| crystal | space group | system | functional | result | expt. |
|---|---|---|---|---|---|
| Ga2MnO6Sr | No. 131 | - | r²SCAN+U | ρ_calc 5.11 g cm⁻³; formation energy ΔE_cp relative to the most competing phases 184 meV/atom | - |
| BaIn2Se6Zr | No. 2 | - | r²SCAN | ρ_calc 4.84 g cm⁻³; formation energy ΔE_cp relative to the most competing phases 106 meV/atom; cohesion energy 4.02 eV atom⁻¹ | - |
| Al2SiC2 | P3m1 | no spin | r²SCAN | ρ_calc 2.93 g cm⁻³; cohesion energy 5.54 eV atom⁻¹; total DOS at the Fermi energy 0.033 per eV per atom | - |
| NiCr3O6 | P-1 | - | r²SCAN+U | ρ_calc 5.34 g cm⁻³; formation energy ΔE_cp relative to the most competing phases 31 meV/atom | - |
| O6TiZr2 | No. 141 | - | r²SCAN | ρ_calc 4.51 g cm⁻³; formation energy ΔE_cp relative to the most competing phases 58 meV/atom; cohesion energy 7.22 eV atom⁻¹ | - |
| Cr3MgS4 | No. 15 | - | r²SCAN | ρ_calc 3.78 g cm⁻³; formation energy ΔE_cp relative to the most competing phases 57 meV/atom; cohesion energy 4.03 eV atom⁻¹ | - |
| LaO6Sc3 | No. 57 | spin polarisation off | r²SCAN+rVV10 | ρ_calc 4.89 g cm⁻³; cohesion energy 7.25 eV atom⁻¹ | - |
| HNO3Si2 | No. 122 | - | r²SCAN+rVV10 | ρ_calc 1.70 g cm⁻³; formation energy ΔE_cp relative to the most competing phases 46 meV/atom; cohesion energy 5.83 eV atom⁻¹ | - |
| AsCuIn2S2 | No. 119 | - | r²SCAN | ρ_calc 5.07 g cm⁻³; formation energy ΔE_cp relative to the most competing phases 34 meV/atom; total DOS at the Fermi energy 0.00 per eV per atom | - |
| MoNPSe3 | No. 1 | - | r²SCAN+rVV10 | ρ_calc 4.85 g cm⁻³; formation energy ΔE_cp relative to the most competing phases 96 meV/atom; cohesion energy 4.16 eV atom⁻¹ | - |
| CCaV | No. 12 | - | r²SCAN | ρ_calc 3.46 g cm⁻³; formation energy ΔE_cp relative to the most competing phases 311 meV/atom; cohesion energy 4.91 eV atom⁻¹; total DOS at the Fermi energy 0.30 per eV per atom | - |
| CoGa2Se3 | No. 164 | - | r²SCAN+rVV10 | ρ_calc 5.17 g cm⁻³; formation energy ΔE_cp relative to the most competing phases 63 meV/atom; cohesion energy 3.71 eV atom⁻¹ | - |
| clinopyroxene MgGeO3 | C2/c | - | r²SCAN | ρ_calc 4.43 g cm⁻³; formation energy ΔE_cp relative to the most competing phases -8 meV/atom; cohesion energy 5.17 eV atom⁻¹ | MgGeO3 (ilmenite, R-3): density = 4.97 g/cm³ |
| Cu5InTe4 | No. 6 | - | r²SCAN+rVV10 | ρ_calc 6.76 g cm⁻³; formation energy ΔE_cp relative to the most competing phases 104 meV/atom; cohesion energy 3.40 eV atom⁻¹; total DOS at the Fermi energy 0.14 per eV per atom | - |
| ordered W0.5Mo1.5N3 | No. 11 | - | r²SCAN | ρ_calc 9.75 g cm⁻³; formation energy ΔE_cp relative to the most competing phases 144 meV/atom; cohesion energy 5.75 eV atom⁻¹; total DOS at the Fermi energy 0.23 per eV per atom | - |
| B4NWZr2 | No. 166 | - | r²SCAN | ρ_calc 8.74 g cm⁻³; formation energy ΔE_cp relative to the most competing phases 149 meV/atom; cohesion energy 7.03 eV atom⁻¹; total DOS at the Fermi energy 0.22 per eV per atom | - |